First-principles data

When a surface W atom (bonded to 10 W, and to P of the adsorbate; level with the adsorbate-free surface's top heavy atom; one of 2 alike) beside reacted PH3 (split into HP (on W) and 2 × H (on W)) on adsorbate-free W (110) facet (surface coverage 0.88 nm⁻²) is calculated with r²SCAN ΔSCF on r²SCAN+rVV10 geometries (remark: its lab check passed, but had no case like this; other products may be lower), the W 4f7/2 binding energy (referenced to the Fermi level, calibrated to one measured line) is 31.14 eV, the ΔBE(W 4f7/2) vs. the substrate peak is -0.25 eV, the W 4f7/2 initial-state shift vs. the substrate line is -0.14 eV and the core-hole screening contribution to the W 4f7/2 BE shift relative to the substrate signal is -0.11 eV.